{"formula": "hexagonal BeMoN2(0001) surface", "sg": "P63mc", "xc": "r2SCAN+rVV10", "remark": "may be polar", "surface energy [J/m²]": 3.0}
{"formula": "cubic Mg4B6O12Te(4 1 1) surface", "sg": "I-43m", "xc": "r2SCAN", "surface energy [J/m²]": 1.1}